Computed values

optB88-vdW gives monoclinic Ta2Ru (C2/m) (uniaxially strained by +1.2% along [100]) a density of states within about 0.2 eV of the Fermi level of 0.710 states/eV per atom. r²SCAN gives Ru2NiAl3 (P4/mmm) (+1.6% uniaxial strain along [001]) a density of states within about 0.2 eV of the Fermi level of 0.512 states/eV per atom, an energy relative to the unstrained cell of 2.369 meV/atom and a uniaxial stress, positive in tension of 4.159 GPa. PBEsol gives tetragonal Ta2Mn3Al (P4/mmm) (-3.6% biaxial strain in (110), no Poisson relaxation) a density of states within about 0.2 eV of the Fermi level of 0.875 states/eV per atom, a spin polarisation near the Fermi level of -62.27 %, a largest spin moment on one atom of 0.750 μB, an energy relative to the unstrained cell of 62.95 meV/atom and a mean in-plane stress, positive in tension of -22.46 GPa. LDA+U+SOC predicts that hexagonal CaGd2Zn6 (P6/mmm) has a density of states within about 0.2 eV of the Fermi level of 0.764 states/eV per atom, a largest spin moment on one atom of 6.945 μB and a largest orbital moment on one atom, in size of 0.003 μB. BEEF-vdW gives TiW2Al5 (P4/mmm) (+1% uniaxial strain along [110]) a density of states within about 0.2 eV of the Fermi level of 0.648 states/eV per atom, an energy relative to the unstrained cell of 1.137 meV/atom and a uniaxial stress, positive in tension of 2.337 GPa. r²SCAN predicts that cubic Nb6MnMg (Pm-3) (remark: doubtful) has a density of states within about 0.2 eV of the Fermi level of 0.602 states/eV per atom. SCAN predicts that orthorhombic In2Al3As3Bi2 (Imm2) has a density of states within about 0.2 eV of the Fermi level of 0.067 states/eV per atom. AM05 predicts that Cu2RhAl3 (P4/mmm) has a density of states within about 0.2 eV of the Fermi level of 0.350 states/eV per atom.